Compound & Symmetry & Method & Result \\
\hline
corundum-type In₂O₃ & R3̄c & RPBE & elastic tensor component C33 178.3 GPa; elastic tensor component C44 51.65 GPa \\
tetragonal HfSi₄C₅ & I4̄ & GFN1-xTB (tight binding) & elastic tensor component C33 261.0 GPa; elastic tensor component C44 115.8 GPa; VRH Poisson's ratio 0.288; polycrystalline longitudinal sound velocity 7.841 km/s; transverse elastic wave velocity in the polycrystal 4.276 km/s; Debye temperature from elastic constants 618.0 K \\
tetragonal ordered Ga₀.₅Al₀.₅P & P4̄m2 & DFT (PBEsol) & elastic tensor component C33 131.2 GPa; elastic tensor component C44 62.85 GPa \\
α-SnO & P4/nmm & r2SCAN+rVV10 & elastic tensor component C33 42.23 GPa; elastic tensor component C44 33.38 GPa; VRH Poisson's ratio 0.228 \\